{"compound": "SnGePbSi5", "space_group": "#8", "method": "WC", "remark": "doubtful: it includes the strain energy of another functional's geometry", "E_mix (ref. SnGeSi6 and SnGePb6, both P-42m) [meV/atom]": 101.6}